| Formula | Symmetry | Case | Method | Remark | Result |
|---|---|---|---|---|---|
| Ni₃PtFe₃ (100) surface | I4mm | 6.4 Å film | r2SCAN | - | mean distance to the nearest neighbour 2.422 Å; shortest distance between two atoms 2.329 Å |
| ZnCu₂Au (100) surface | I4̄m2 | 9.4 Å film | OFR2 | doubtful | density of states within about 0.2 eV of the Fermi level 0.262 states/eV per atom |
| Sc₂S₃ | Fddd | Ti atom occupying a Sc lattice site (Ti_Sc) (site 1 of 2), 1 in 16 | r2SCAN | - | net spin moment of the cell 1 μB; largest spin moment on one atom 0.713 μB |
| Pt₅SSe₉ | P3m1 | neutral Se vacancy (V_Se) (site 9 of 9), 60-atom cell | GAM | - | density of states within about 0.4 eV of the Fermi level 0.261 states/eV per atom |
| Pt₂EuSi₂ | C2/m | As atom occupying a Si lattice site (As_Si), 1 in 12 | HSE06 | - | substitution energy 0.17 eV |
| ZnCaGe₂N₄ | I4̄ | - | MACE-MPA-0 (machine-learned potential) | - | volume 12.8 Å³ per atom |
| TiZr₆C₇ | R3̄m | neutral N interstitial (Nᵢ), 42-atom cell, from the pure elements | SG4 | doubtful: it includes the strain energy of another functional's geometry | formation energy 1.50 eV |
| ScSe | P63/mmc | I substituting for Se (site 1 of 2), 1 in 16 | LDA | - | substitution energy 2.30 eV |
| Sn₃Ta₂SSe₉ | P3m1 | neutral Se vacancy (V_Se) (site 2 of 9), 45-atom cell, from the pure elements | r²SCAN+D3(BJ) | - | formation energy 2.76 eV |
| In₅NAs₄ | I4̄ | Pb atom occupying an In lattice site (Pb_In) (next to 4 As), 1 in 20 | HSE06 | doubtful | substitution energy 1.49 eV |
| Ag₈SbAs₂ | C2/m | - | PBEsol | - | density of states within about 0.4 eV of the Fermi level 0.261 states/eV per atom |
| AlAg₂ (100) surface | C2/c | 14.2 Å film | BEEF-vdW | - | density of states within about 0.2 eV of the Fermi level 0.293 states/eV per atom |
| AlCrHfC | P6̄m2 | neutral native Al interstitial (Alᵢ), 32-atom cell, from the pure elements | mBEEF | doubtful: it includes the strain energy of another functional's geometry | formation energy 1.03 eV |
| WTiO4 | P21212 | (100) surface, 11.6 Å film | LDA | - | density of states within about 0.2 eV of the Fermi level 0.404 states/eV per atom |
| In₂Si₂O₇ | Fd3̄m | Pt atom occupying an In lattice site (Pt_In), 1 in 8 | r2SCAN | - | substitution energy 4.59 eV |
| SnAu₂Lu₂ (101) surface | P4₂/mnm | 10.5 Å film | PBEsol | doubtful: this method may have relaxed the cell to another structure than the given one | work function 3.55 eV |